Relaxed structures from a DFT study of Mn on Mg's site in MgZnO2 (Pmc21)

They can include metastable forms and reference structures, such as a clean host or a free molecule. Learned potentials proposed many of the starting structures, and made any amorphous part.

A periodic cell (Mg15MnO32Zn16, charge +3, atomic moments summing to 1.9 μB), relaxed in r2SCAN with forces of up to 0.12 eV/Å left:
64
Lattice="-6.5291 5.614 5.1527 -6.5291 5.614 -5.1527 -6.5291 -5.614 5.1527" pbc="T T T"
Mg -9.795 4.663 -2.567
Mg -6.526 4.659 -2.519
O -8.156 3.759 -2.014
O -4.896 3.759 -2.014
O -9.785 6.542 -1.989
Mg -9.748 0.924 -0.016
Mg -3.303 0.925 -0.016
Mg -6.526 0.977 0.009
Zn -8.149 3.748 -0.018
Zn -4.905 3.748 -0.018
Zn -11.442 3.856 -0.031
Mg -13.056 6.586 0.002
Mg -9.796 6.555 -0.002
Zn -11.277 9.291 -0.043
O -11.621 1.751 0.515
O -13.056 10.539 0.522
O -8.181 1.881 0.591
O -4.871 1.881 0.591
O -13.055 4.695 0.622
O -9.804 4.669 0.587
O -6.527 4.714 0.617
O -11.423 7.487 0.597
Mg -6.525 -0.936 2.549
Mg -9.787 -0.949 2.587
Zn -8.148 1.869 2.572
Zn -4.906 1.867 2.572
Mg -6.525 4.582 2.56
Mg -13.055 4.675 2.602
Mg -9.794 4.653 2.557
Zn -14.673 7.478 2.594
Zn -11.438 7.478 2.592
Zn -14.689 1.866 2.716
Zn -11.421 1.866 2.716
O -14.69 3.738 3.143
O -11.42 3.738 3.145
O -8.141 -1.87 3.176
O -4.91 -1.872 3.177
O -13.055 0.916 3.167
O -9.796 0.929 3.165
O -6.527 0.922 3.184
O -8.159 3.765 3.179
O -4.891 3.763 3.179
O -16.334 6.522 3.183
O -13.055 6.539 3.191
O -9.774 6.524 3.183
Mn -6.527 -4.667 5.139
Zn -8.14 -1.756 5.12
Mg -13.055 0.95 5.145
Zn -8.302 3.679 5.11
Zn -14.671 3.757 5.144
Zn -11.441 3.756 5.145
Mg -9.785 0.942 5.152
O -7.96 -3.861 5.666
O -9.778 -0.945 5.739
O -14.68 1.855 5.741
O -11.43 1.855 5.744
O -13.056 4.702 5.737
O -8.158 1.874 5.751
O -16.311 4.701 5.77
O -9.799 4.701 5.769
Mg -9.788 -0.962 7.709
Zn -14.813 1.941 7.671
Zn -11.298 1.937 7.674
O -13.052 0.913 8.567

A periodic cell (Mg15MnO32Zn16, charge +1, atomic moments summing to 3.8 μB), relaxed in r2SCAN with forces of up to 0.10 eV/Å left:
64
Lattice="-6.5291 5.614 5.1527 -6.5291 5.614 -5.1527 -6.5291 -5.614 5.1527" pbc="T T T"
Mg -9.788 4.665 -2.574
Mg -6.525 4.656 -2.542
O -8.158 3.754 -1.984
O -4.893 3.753 -1.984
O -9.795 6.541 -1.977
Mg -9.732 0.92 -0.024
Mg -3.319 0.921 -0.024
Mn -13.054 1.021 0.019
Mg -6.526 0.962 0.004
Zn -8.15 3.75 0.007
Zn -4.904 3.749 0.007
Zn -11.417 3.763 -0.017
Mg -13.055 6.555 0.004
Mg -9.8 6.568 0.002
Zn -11.412 9.356 0.006
O -11.405 1.796 0.534
O -8.154 1.872 0.596
O -4.898 1.871 0.596
O -13.056 4.663 0.606
O -9.799 4.685 0.597
O -6.527 4.727 0.623
O -11.433 7.482 0.588
O -13.056 10.373 0.634
Mg -6.526 -0.95 2.563
Mg -9.792 -0.948 2.579
Zn -14.704 1.861 2.597
Zn -11.407 1.86 2.6
Zn -8.142 1.883 2.586
Zn -4.91 1.881 2.585
Mg -9.788 4.65 2.567
Mg -13.055 4.655 2.583
Mg -6.525 4.689 2.593
Zn -14.676 7.485 2.578
Zn -11.434 7.483 2.577
O -14.691 3.735 3.146
O -11.419 3.735 3.146
O -8.158 -1.856 3.164
O -4.893 -1.855 3.164
O -13.056 0.93 3.154
O -9.785 0.928 3.175
O -6.526 0.914 3.185
O -8.144 3.776 3.178
O -4.907 3.774 3.178
O -16.314 6.524 3.165
O -13.055 6.525 3.183
O -9.795 6.524 3.165
Zn -8.166 -1.851 5.136
Mg -13.055 0.966 5.13
Zn -14.683 3.744 5.146
Zn -11.428 3.744 5.146
Mg -9.782 0.954 5.154
Zn -8.171 3.742 5.158
O -8.177 -3.817 5.686
O -9.784 -0.929 5.749
O -14.685 1.856 5.737
O -11.425 1.856 5.738
O -8.149 1.869 5.741
O -13.055 4.695 5.742
O -16.314 4.683 5.758
O -9.796 4.684 5.758
Mg -9.793 -0.964 7.72
Zn -14.742 1.904 7.704
Zn -11.367 1.905 7.705
O -13.054 1.012 8.421

A periodic cell (Mg15MnO32Zn16, charge -1), relaxed in r2SCAN with forces of up to 0.25 eV/Å left:
64
Lattice="-6.5291 5.614 5.1527 -6.5291 5.614 -5.1527 -6.5291 -5.614 5.1527" pbc="T T T"
Mg -6.528 4.65 -2.551
Mg -9.794 4.675 -2.57
O -8.165 3.762 -1.994
O -4.894 3.76 -1.992
O -9.78 6.549 -1.979
Mn -13.061 0.878 0.047
Mg -9.807 0.967 -0.015
Mg -6.53 0.98 -0.003
Mg -3.253 0.968 -0.015
Zn -11.442 3.779 -0.016
Zn -8.159 3.763 0.004
Zn -4.901 3.763 0.004
Mg -9.788 6.581 -0.002
Zn -11.378 9.355 -0.02
O -11.504 1.847 0.546
O -8.178 1.875 0.579
O -4.882 1.874 0.58
O -13.058 4.729 0.607
O -9.798 4.709 0.595
O -6.53 4.729 0.626
O -11.421 7.493 0.579
O -13.057 10.321 0.605
Mg -9.796 -0.938 2.583
Mg -6.53 -0.937 2.56
Zn -14.68 1.884 2.578
Zn -11.437 1.884 2.576
Zn -8.164 1.875 2.571
Zn -4.896 1.875 2.573
Mg -13.059 4.678 2.578
Mg -9.798 4.672 2.562
Mg -6.529 4.675 2.595
Zn -14.692 7.488 2.576
Zn -11.426 7.486 2.575
O -8.158 -1.842 3.151
O -4.902 -1.844 3.153
O -13.058 0.91 3.167
O -9.808 0.936 3.174
O -6.53 0.929 3.176
O -14.692 3.763 3.154
O -11.426 3.763 3.154
O -8.165 3.768 3.154
O -4.893 3.768 3.155
O -16.328 6.538 3.176
O -13.059 6.545 3.183
O -9.79 6.537 3.176
Zn -8.145 -1.831 5.135
Mg -13.059 0.971 5.138
Mg -6.529 0.981 5.147
Zn -8.208 3.742 5.132
Mg -9.801 0.969 5.15
Zn -14.685 3.762 5.152
Zn -11.43 3.762 5.151
O -8.086 -3.764 5.701
O -9.79 -0.903 5.746
O -14.684 1.873 5.745
O -11.434 1.874 5.744
O -8.166 1.88 5.731
O -13.058 4.725 5.748
O -16.322 4.724 5.765
O -9.793 4.725 5.765
Mg -9.79 -0.941 7.713
Zn -14.692 1.882 7.738
Zn -11.426 1.881 7.735
O -13.058 0.927 8.448

A periodic cell (Mg15MnO32Zn16, charge -1, atomic moments summing to 4.2 μB), relaxed in r2SCAN with forces of up to 0.11 eV/Å left:
64
Lattice="-6.5291 5.614 5.1527 -6.5291 5.614 -5.1527 -6.5291 -5.614 5.1527" pbc="T T T"
Mg -9.79 4.662 -2.576
Mg -6.526 4.654 -2.553
O -8.164 3.752 -1.988
O -4.887 3.751 -1.988
O -9.794 6.528 -1.969
Mg -9.773 0.956 -0.003
Mg -6.526 0.957 -0.005
Mg -3.279 0.956 -0.003
Zn -8.162 3.749 0.002
Zn -4.891 3.749 0.002
Zn -11.419 3.769 -0.005
Mg -13.055 6.577 0
Mg -9.789 6.573 -0.003
Zn -11.407 9.351 -0.003
O -11.359 1.904 0.608
O -8.148 1.865 0.585
O -4.903 1.865 0.586
O -13.055 4.708 0.604
O -9.784 4.712 0.607
O -6.526 4.697 0.596
O -11.418 7.469 0.586
O -13.055 10.239 0.634
Mg -9.791 -0.952 2.577
Mg -6.526 -0.952 2.575
Zn -14.689 1.87 2.593
Zn -11.422 1.87 2.592
Zn -8.158 1.866 2.575
Zn -4.895 1.865 2.575
Mg -6.526 4.642 2.561
Mg -13.055 4.663 2.573
Mg -9.79 4.66 2.573
Zn -14.686 7.482 2.576
Zn -11.425 7.482 2.576
O -8.158 -1.859 3.158
O -4.893 -1.858 3.158
O -13.055 0.915 3.191
O -9.788 0.914 3.183
O -6.526 0.915 3.184
O -14.687 3.761 3.161
O -11.423 3.761 3.162
O -8.159 3.753 3.16
O -4.892 3.752 3.16
O -16.319 6.529 3.182
O -13.055 6.53 3.18
O -9.792 6.528 3.183
Mn -6.527 -4.663 5.15
Zn -8.163 -1.844 5.147
Mg -9.793 0.959 5.15
Mg -13.055 0.958 5.165
Zn -8.175 3.739 5.15
Zn -14.686 3.754 5.151
Zn -11.426 3.755 5.151
O -14.691 1.87 5.727
O -11.419 1.87 5.727
O -8.162 1.856 5.738
O -8.222 -3.709 5.761
O -9.797 -0.902 5.76
O -16.319 4.705 5.761
O -13.055 4.706 5.759
O -9.792 4.705 5.76
Mg -9.791 -0.953 7.726
Zn -14.703 1.873 7.718
Zn -11.409 1.874 7.718
O -13.055 0.912 8.246

A periodic cell (Mg15MnO32Zn16, atomic moments summing to 4.7 μB), relaxed in r2SCAN with forces of up to 0.12 eV/Å left:
64
Lattice="-6.5291 5.614 5.1527 -6.5291 5.614 -5.1527 -6.5291 -5.614 5.1527" pbc="T T T"
Mg -9.79 4.662 -2.576
Mg -6.525 4.655 -2.556
O -8.164 3.751 -1.986
O -4.887 3.75 -1.986
O -9.794 6.532 -1.972
Mg -9.772 0.956 -0.003
Mg -6.526 0.957 -0.004
Mg -3.279 0.956 -0.002
Zn -8.162 3.747 0.002
Zn -4.891 3.747 0.002
Zn -11.42 3.766 -0.004
Mg -13.055 6.576 0
Mg -9.789 6.573 -0.003
Zn -11.409 9.35 0
O -11.359 1.903 0.612
O -8.148 1.866 0.589
O -4.903 1.866 0.589
O -13.056 4.702 0.6
O -9.785 4.707 0.603
O -6.526 4.693 0.592
O -11.419 7.469 0.59
O -13.055 10.24 0.63
Mg -9.791 -0.953 2.576
Mg -6.526 -0.952 2.576
Zn -14.688 1.872 2.593
Zn -11.421 1.87 2.593
Zn -8.158 1.869 2.576
Zn -4.894 1.869 2.577
Mg -6.526 4.642 2.561
Mg -13.054 4.662 2.573
Mg -9.79 4.661 2.572
Zn -14.686 7.484 2.577
Zn -11.425 7.483 2.577
O -8.158 -1.86 3.16
O -4.893 -1.859 3.161
O -13.055 0.92 3.188
O -9.786 0.917 3.181
O -6.526 0.92 3.181
O -14.686 3.76 3.164
O -11.423 3.759 3.164
O -8.16 3.753 3.165
O -4.892 3.752 3.165
O -16.32 6.533 3.18
O -13.055 6.533 3.178
O -9.791 6.532 3.18
Mn -6.526 -4.656 5.143
Zn -8.164 -1.848 5.148
Mg -9.792 0.958 5.15
Mg -13.055 0.959 5.164
Zn -8.174 3.737 5.152
Zn -14.685 3.752 5.151
Zn -11.426 3.753 5.151
O -14.691 1.871 5.729
O -11.419 1.871 5.729
O -8.162 1.856 5.742
O -8.222 -3.71 5.765
O -9.797 -0.907 5.757
O -16.319 4.7 5.757
O -13.056 4.701 5.757
O -9.792 4.7 5.757
Mg -9.791 -0.953 7.726
Zn -14.703 1.875 7.718
Zn -11.407 1.878 7.717
O -13.054 0.917 8.239

A periodic cell (Mg15MnO32Zn16, charge +2, atomic moments summing to 2.9 μB), relaxed in r2SCAN with forces of up to 0.17 eV/Å left:
64
Lattice="-6.5291 5.614 5.1527 -6.5291 5.614 -5.1527 -6.5291 -5.614 5.1527" pbc="T T T"
Mg -9.797 4.668 -2.568
Mg -6.533 4.672 -2.553
O -8.154 3.766 -2.004
O -4.907 3.762 -2.013
O -9.789 6.545 -1.977
Mg -9.728 0.929 -0.023
Mg -3.319 0.915 -0.021
Mn -13.047 0.997 0.035
Mg -6.524 0.967 0.005
Zn -4.909 3.75 -0.013
Zn -11.424 3.805 -0.019
Zn -8.148 3.753 -0.007
Mg -13.06 6.566 0.003
Mg -9.799 6.57 0.005
Zn -11.345 9.334 -0.026
O -11.458 1.793 0.508
O -13.096 10.5 0.542
O -8.156 1.881 0.592
O -4.888 1.879 0.59
O -13.06 4.672 0.612
O -9.798 4.685 0.59
O -6.525 4.725 0.624
O -11.436 7.499 0.589
Mg -9.788 -0.951 2.588
Mg -6.527 -0.947 2.56
Zn -14.699 1.865 2.641
Zn -11.398 1.868 2.63
Zn -8.142 1.873 2.577
Zn -4.907 1.871 2.576
Mg -6.526 4.637 2.583
Mg -13.055 4.661 2.591
Mg -9.794 4.65 2.559
Zn -14.671 7.489 2.584
Zn -11.438 7.483 2.582
O -13.047 0.932 3.144
O -14.692 3.735 3.147
O -8.15 -1.875 3.175
O -4.902 -1.865 3.171
O -9.786 0.926 3.175
O -6.525 0.915 3.185
O -11.42 3.735 3.151
O -8.155 3.769 3.173
O -4.899 3.767 3.176
O -16.309 6.518 3.17
O -13.053 6.531 3.184
O -9.788 6.523 3.171
Zn -8.154 -1.833 5.138
Mg -13.049 0.958 5.124
Zn -14.679 3.747 5.147
Zn -8.253 3.719 5.126
Mg -9.782 0.946 5.158
Zn -11.444 3.737 5.151
O -8.107 -3.871 5.686
O -9.78 -0.946 5.738
O -14.674 1.851 5.75
O -8.152 1.882 5.744
O -13.061 4.696 5.742
O -11.429 1.846 5.761
O -16.315 4.695 5.766
O -9.816 4.687 5.766
Mg -9.789 -0.965 7.71
Zn -14.766 1.908 7.699
Zn -11.333 1.911 7.714
O -13.033 0.946 8.547

A periodic cell (Mg39MnO80Zn40, charge +3, atomic moments summing to 1.9 μB), relaxed in r2SCAN:
160
Lattice="13.0582 0 0 6.5291 5.614 -10.3053 6.5291 11.228 5.1527" pbc="T T T"
Mg 9.807 4.637 -7.694
Mg 16.309 4.637 -7.696
Mg 13.058 4.651 -7.715
Zn 11.446 7.498 -7.7
Zn 14.673 7.494 -7.702
Mg 9.809 10.291 -7.701
Mg 13.058 10.285 -7.713
Mg 16.306 10.29 -7.703
Mg 19.586 10.304 -7.692
Mg 6.53 4.658 -7.615
Zn 8.169 7.487 -7.518
Zn 17.952 7.485 -7.521
O 17.952 9.368 -7.165
O 21.221 9.37 -7.163
O 6.531 6.53 -7.089
O 9.791 6.526 -7.132
O 13.058 6.522 -7.115
O 16.328 6.525 -7.134
O 11.428 9.37 -7.13
O 14.687 9.368 -7.132
O 13.057 12.162 -7.11
O 16.313 12.16 -7.105
O 19.586 12.166 -7.112
O 22.859 12.161 -7.105
Zn 11.44 3.744 -5.16
Zn 14.675 3.741 -5.158
Zn 14.852 14.892 -5.185
Zn 24.329 14.893 -5.184
Zn 4.885 3.723 -5.129
Zn 8.169 3.721 -5.126
Mg 6.528 6.55 -5.079
Mg 9.816 6.551 -5.129
Mg 13.057 6.564 -5.141
Mg 16.298 6.552 -5.132
Zn 8.167 9.363 -5.132
Zn 11.433 9.352 -5.136
Zn 14.677 9.352 -5.138
Zn 17.942 9.363 -5.134
Mg 9.798 12.171 -5.132
Mg 13.059 12.17 -5.141
Mg 16.319 12.17 -5.131
Mg 19.587 12.196 -5.142
Zn 17.982 14.97 -5.129
Zn 21.193 14.97 -5.131
O 6.527 4.667 -4.551
O 8.175 7.468 -4.589
O 11.432 7.468 -4.553
O 14.683 7.468 -4.555
O 17.938 7.468 -4.589
O 19.584 10.307 -4.579
O 17.945 13.094 -4.562
O 21.23 13.095 -4.562
O 13.059 16.16 -4.582
O 9.806 4.672 -4.545
O 13.058 4.684 -4.538
O 16.308 4.673 -4.544
O 9.795 10.301 -4.547
O 13.056 10.309 -4.531
O 16.316 10.301 -4.547
O 11.443 13.103 -4.54
O 14.675 13.104 -4.54
O 16.319 15.937 -4.51
O 19.589 15.946 -4.53
O 22.858 15.937 -4.512
Zn 4.914 1.862 -2.564
Zn 8.142 1.861 -2.56
Zn 11.289 1.938 -2.623
Zn 14.835 1.942 -2.623
Mg 6.527 4.642 -2.57
Mg 9.782 4.673 -2.574
Mg 13.058 4.675 -2.583
Mg 16.333 4.675 -2.573
Zn 8.164 7.483 -2.579
Zn 11.429 7.489 -2.563
Zn 14.679 7.489 -2.564
Zn 17.942 7.484 -2.579
Mg 9.796 10.262 -2.571
Mg 13.058 10.267 -2.559
Mg 16.319 10.263 -2.57
Mg 19.587 10.263 -2.602
Zn 17.959 13.083 -2.578
Zn 21.222 13.083 -2.579
Zn 11.43 13.08 -2.539
Zn 14.687 13.08 -2.538
O 4.885 3.741 -1.982
O 8.17 3.741 -1.983
O 11.434 3.743 -1.959
O 14.682 3.745 -1.958
O 6.525 6.525 -2.001
O 9.794 6.529 -1.963
O 16.314 6.53 -1.962
O 8.155 9.363 -1.995
O 11.425 9.363 -1.973
O 14.691 9.364 -1.972
O 17.961 9.363 -1.995
O 9.792 12.14 -1.975
O 13.058 12.142 -1.951
O 16.327 12.142 -1.975
O 19.59 12.131 -1.991
O 11.427 14.98 -1.99
O 14.689 14.979 -1.987
O 17.964 14.961 -1.977
O 21.212 14.961 -1.976
O 13.055 6.52 -1.942
Mg 3.302 0.925 0.014
Mg 9.759 0.925 0.013
Mn 13.061 0.945 0.022
Mg 6.53 0.977 0.034
Zn 4.912 3.753 0.003
Zn 8.148 3.756 0.001
Zn 11.433 3.886 -0.012
Zn 14.691 3.886 -0.01
Mg 6.529 6.576 -0.021
Mg 9.78 6.587 0.009
Mg 13.059 6.613 0.027
Mg 16.337 6.588 0.01
Zn 8.163 9.367 -0.013
Zn 11.431 9.357 0.013
Zn 14.694 9.357 0.014
Zn 17.965 9.366 -0.012
Mg 9.793 12.168 -0.013
Mg 13.06 12.168 0.021
Mg 16.328 12.169 -0.012
Mg 19.59 12.17 -0.039
O 1.432 1.76 0.539
O 11.631 1.76 0.537
O 4.873 1.876 0.61
O 8.188 1.877 0.608
O 3.26 4.684 0.622
O 6.529 4.706 0.612
O 9.802 4.682 0.619
O 13.061 4.701 0.631
O 8.149 7.489 0.592
O 11.411 7.472 0.609
O 14.707 7.473 0.61
O 17.969 7.489 0.593
O 9.786 10.311 0.607
O 13.061 10.302 0.627
O 16.339 10.31 0.607
O 19.592 10.336 0.645
O 11.414 13.072 0.606
O 14.706 13.07 0.609
O 17.978 13.071 0.615
O 21.201 13.07 0.616
Zn 4.899 7.467 2.569
Zn 8.157 7.466 2.567
Zn 11.42 7.496 2.595
Zn 14.695 7.495 2.596
Mg 6.531 10.197 2.578
Mg 9.806 10.263 2.563
Mg 13.058 10.264 2.596
Mg 16.312 10.263 2.564
O 8.165 9.378 3.193
O 11.419 9.377 3.198
O 14.698 9.377 3.196
O 17.954 9.379 3.193
O 9.777 12.132 3.217
O 13.057 12.139 3.214
O 16.343 12.133 3.216
O 19.592 12.134 3.452

A periodic cell (Mg39MnO80Zn40, charge +1, atomic moments summing to 3.8 μB), relaxed in r2SCAN:
160
Lattice="13.0582 0 0 6.5291 5.614 -10.3053 6.5291 11.228 5.1527" pbc="T T T"
Mg 9.803 4.646 -7.724
Mg 16.314 4.645 -7.725
Mg 6.529 4.653 -7.678
Mg 13.059 4.652 -7.732
Zn 8.182 7.472 -7.688
Zn 11.436 7.493 -7.73
Zn 14.678 7.49 -7.727
Zn 17.933 7.472 -7.69
Mg 9.802 10.279 -7.724
Mg 13.057 10.281 -7.726
Mg 16.311 10.278 -7.724
Mg 19.585 10.265 -7.725
O 17.947 9.35 -7.166
O 21.224 9.351 -7.166
O 6.528 6.545 -7.141
O 9.8 6.525 -7.136
O 13.056 6.525 -7.129
O 16.315 6.524 -7.136
O 11.428 9.369 -7.14
O 14.686 9.367 -7.139
O 19.584 12.134 -7.136
O 13.056 12.153 -7.116
O 16.31 12.15 -7.125
O 22.859 12.151 -7.125
Zn 8.168 3.742 -5.15
Zn 11.432 3.746 -5.16
Zn 14.69 3.746 -5.16
Mg 9.801 6.567 -5.153
Mg 13.057 6.568 -5.155
Mg 16.314 6.567 -5.153
Zn 8.168 9.357 -5.154
Zn 17.942 9.358 -5.154
Mg 16.317 12.188 -5.151
Mg 19.588 12.179 -5.162
Mg 22.858 12.189 -5.151
Zn 17.964 14.958 -5.151
Zn 21.21 14.96 -5.152
Zn 4.89 3.741 -5.15
Mg 6.528 6.575 -5.149
Zn 11.426 9.357 -5.146
Zn 14.683 9.357 -5.145
Mg 13.058 12.184 -5.145
Zn 14.703 14.974 -5.132
Zn 24.47 14.975 -5.136
O 6.529 4.698 -4.567
O 9.801 4.693 -4.554
O 13.06 4.692 -4.551
O 16.317 4.694 -4.552
O 8.165 7.473 -4.577
O 11.427 7.472 -4.566
O 14.687 7.472 -4.566
O 17.95 7.473 -4.578
O 9.792 10.313 -4.554
O 16.319 10.313 -4.554
O 19.585 10.3 -4.575
O 11.434 13.106 -4.557
O 14.684 13.104 -4.557
O 17.957 13.081 -4.569
O 21.219 13.082 -4.569
O 13.055 10.314 -4.546
O 16.33 15.915 -4.542
O 19.587 15.924 -4.55
O 22.844 15.915 -4.542
O 13.057 15.991 -4.506
Zn 4.91 1.872 -2.588
Zn 8.153 1.871 -2.587
Zn 11.377 1.898 -2.597
Zn 14.742 1.9 -2.595
Mg 6.528 4.659 -2.588
Mg 9.786 4.668 -2.584
Mg 13.058 4.661 -2.584
Mg 16.328 4.668 -2.581
Zn 8.158 7.488 -2.58
Zn 11.423 7.484 -2.574
Zn 14.683 7.483 -2.574
Zn 17.951 7.488 -2.581
Mg 9.793 10.265 -2.576
Mg 13.058 10.266 -2.571
Mg 16.323 10.265 -2.577
Mg 19.588 10.265 -2.6
Zn 11.433 13.089 -2.562
Zn 14.696 13.089 -2.562
Zn 17.96 13.086 -2.581
Zn 21.226 13.086 -2.581
O 4.896 3.751 -1.994
O 8.161 3.751 -1.995
O 11.422 3.755 -1.985
O 14.693 3.756 -1.981
O 6.526 6.531 -1.982
O 9.786 6.531 -1.973
O 13.054 6.522 -1.969
O 16.323 6.532 -1.973
O 8.155 9.368 -1.987
O 11.425 9.363 -1.987
O 14.692 9.362 -1.987
O 17.962 9.368 -1.988
O 9.796 12.14 -1.975
O 13.063 12.14 -1.972
O 16.329 12.14 -1.975
O 19.592 12.134 -1.987
O 11.422 14.979 -1.989
O 14.696 14.98 -1.989
O 17.961 14.968 -1.99
O 21.215 14.968 -1.99
Mg 3.317 0.916 -0.023
Mg 9.741 0.917 -0.023
Mg 6.53 0.952 -0.003
Mn 13.057 1.019 0.037
Zn 4.908 3.747 -0.004
Zn 8.153 3.747 -0.006
Zn 11.41 3.765 -0.012
Zn 14.704 3.764 -0.007
Mg 6.529 6.577 -0.006
Mg 9.788 6.575 0.001
Mg 13.058 6.558 0.003
Mg 16.328 6.574 0.001
Zn 14.694 9.35 0.003
Zn 8.157 9.364 0.004
Zn 11.431 9.35 0.003
Zn 17.966 9.363 0.002
Mg 9.797 12.173 -0.004
Mg 13.062 12.174 -0.001
Mg 16.326 12.173 -0.004
Mg 19.591 12.183 -0.026
O 1.646 1.795 0.542
O 11.411 1.797 0.542
O 4.9 1.863 0.584
O 8.159 1.864 0.586
O 3.263 4.685 0.604
O 6.53 4.703 0.602
O 9.795 4.686 0.603
O 13.057 4.657 0.602
O 8.158 7.482 0.596
O 11.428 7.463 0.59
O 14.689 7.463 0.59
O 17.958 7.481 0.597
O 9.795 10.303 0.602
O 13.062 10.303 0.607
O 16.328 10.303 0.602
O 19.589 10.335 0.639
O 11.427 13.085 0.581
O 14.696 13.086 0.581
O 17.966 13.083 0.593
O 21.215 13.083 0.593
Zn 4.903 7.498 2.586
Zn 8.15 7.498 2.585
Zn 11.42 7.479 2.577
Zn 14.689 7.479 2.578
Mg 6.53 10.302 2.602
Mg 9.795 10.261 2.568
Mg 13.058 10.265 2.578
Mg 16.322 10.261 2.567
O 8.148 9.393 3.191
O 11.423 9.363 3.166
O 14.693 9.363 3.165
O 17.968 9.393 3.188
O 9.797 12.138 3.169
O 13.059 12.142 3.178
O 16.322 12.138 3.17
O 19.588 12.236 3.287

A periodic cell (Mg39MnO80Zn40, atomic moments summing to 4.7 μB), relaxed in r2SCAN with forces of up to 0.16 eV/Å left:
160
Lattice="13.0582 0 0 6.5291 5.614 -10.3053 6.5291 11.228 5.1527" pbc="T T T"
Mg 6.529 4.649 -7.711
Mg 9.793 4.656 -7.726
Mg 13.058 4.659 -7.731
Mg 16.323 4.656 -7.727
Zn 8.16 7.484 -7.703
Zn 11.421 7.485 -7.729
Zn 14.686 7.484 -7.728
Zn 17.945 7.484 -7.703
Mg 9.792 10.27 -7.728
Mg 13.057 10.27 -7.728
Mg 16.323 10.27 -7.728
Mg 19.586 10.273 -7.723
O 6.524 6.527 -7.119
O 9.794 6.527 -7.119
O 13.054 6.531 -7.128
O 16.313 6.526 -7.119
O 11.424 9.366 -7.137
O 14.69 9.366 -7.137
O 17.955 9.37 -7.13
O 21.217 9.37 -7.13
O 13.056 12.144 -7.123
O 16.321 12.143 -7.123
O 19.584 12.147 -7.123
O 22.848 12.143 -7.123
Zn 11.427 3.752 -5.161
Zn 14.692 3.752 -5.161
Mg 13.057 6.568 -5.156
Zn 4.892 3.745 -5.145
Zn 8.165 3.745 -5.145
Mg 6.528 6.567 -5.145
Mg 9.796 6.567 -5.148
Mg 16.318 6.567 -5.148
Zn 8.156 9.358 -5.141
Zn 11.423 9.358 -5.145
Zn 14.685 9.358 -5.145
Zn 17.952 9.358 -5.141
Mg 13.058 12.182 -5.149
Mg 16.326 12.175 -5.15
Mg 19.587 12.181 -5.148
Mg 22.848 12.176 -5.15
Zn 14.699 14.956 -5.149
Zn 17.951 14.967 -5.149
Zn 21.215 14.968 -5.149
Zn 24.474 14.959 -5.15
O 13.059 4.696 -4.551
O 8.161 7.472 -4.566
O 11.427 7.474 -4.565
O 14.687 7.474 -4.565
O 17.953 7.472 -4.566
O 11.421 13.077 -4.56
O 14.697 13.076 -4.559
O 17.955 13.086 -4.56
O 21.219 13.086 -4.56
O 19.584 15.922 -4.552
O 6.529 4.693 -4.548
O 9.796 4.696 -4.544
O 16.321 4.696 -4.544
O 9.79 10.306 -4.547
O 13.055 10.309 -4.546
O 16.32 10.305 -4.547
O 19.584 10.31 -4.541
O 13.058 15.865 -4.526
O 16.32 15.923 -4.548
O 22.85 15.921 -4.549
Zn 4.903 1.868 -2.569
Zn 8.164 1.868 -2.569
Zn 11.415 1.879 -2.593
Zn 14.705 1.877 -2.593
Mg 6.529 4.658 -2.574
Mg 9.792 4.662 -2.573
Mg 13.058 4.656 -2.579
Mg 16.323 4.661 -2.572
Zn 8.156 7.485 -2.578
Zn 11.423 7.486 -2.577
Zn 14.683 7.486 -2.577
Zn 17.95 7.485 -2.577
Mg 9.796 10.27 -2.576
Mg 13.058 10.272 -2.574
Mg 16.32 10.27 -2.576
Mg 19.587 10.272 -2.569
Zn 11.434 13.094 -2.57
Zn 14.695 13.094 -2.569
Zn 17.961 13.092 -2.567
Zn 21.225 13.092 -2.567
O 4.896 3.752 -1.986
O 8.162 3.752 -1.987
O 11.425 3.753 -1.988
O 14.691 3.752 -1.987
O 6.525 6.532 -1.975
O 9.79 6.535 -1.974
O 13.054 6.529 -1.974
O 16.317 6.535 -1.974
O 8.164 9.365 -1.99
O 11.427 9.365 -1.984
O 14.689 9.365 -1.984
O 17.953 9.365 -1.989
O 9.801 12.141 -1.974
O 13.063 12.143 -1.967
O 16.326 12.141 -1.973
O 19.592 12.143 -1.963
O 11.422 14.977 -1.98
O 14.694 14.977 -1.98
O 17.956 14.979 -1.996
O 21.218 14.979 -1.996
Mg 3.276 0.952 0
Mg 6.53 0.953 0.001
Mg 9.782 0.951 0
Mn 13.057 0.959 -0.005
Zn 4.9 3.747 0.005
Zn 8.167 3.747 0.004
Zn 11.425 3.761 0.002
Zn 14.699 3.76 0.002
Mg 6.53 6.57 -0.001
Mg 9.792 6.577 -0.001
Mg 13.059 6.572 -0.001
Mg 16.326 6.576 -0.001
Zn 8.171 9.358 -0.002
Zn 11.432 9.358 0.006
Zn 14.695 9.358 0.006
Zn 17.957 9.358 -0.001
Mg 9.8 12.182 -0.003
Mg 13.061 12.182 0.004
Mg 16.322 12.182 -0.003
Mg 19.59 12.183 0.013
O 1.683 1.893 0.617
O 4.904 1.861 0.587
O 8.156 1.862 0.587
O 11.374 1.893 0.617
O 3.273 4.708 0.605
O 6.533 4.698 0.604
O 9.792 4.709 0.605
O 13.061 4.699 0.607
O 8.16 7.478 0.589
O 11.427 7.475 0.589
O 14.691 7.475 0.589
O 17.958 7.478 0.589
O 9.799 10.311 0.604
O 13.063 10.309 0.607
O 16.326 10.31 0.604
O 19.592 10.3 0.591
O 11.429 13.088 0.593
O 14.692 13.088 0.594
O 17.95 13.097 0.572
O 21.23 13.097 0.573
Zn 4.893 7.478 2.579
Zn 8.16 7.478 2.579
Zn 11.422 7.482 2.58
Zn 14.688 7.481 2.579
Mg 6.529 10.259 2.559
Mg 9.791 10.269 2.575
Mg 13.058 10.268 2.579
Mg 16.325 10.269 2.575
O 19.589 12.145 3.106
O 8.159 9.363 3.165
O 11.423 9.366 3.166
O 14.692 9.366 3.166
O 17.957 9.363 3.165
O 9.795 12.143 3.18
O 13.062 12.14 3.182
O 16.327 12.142 3.18
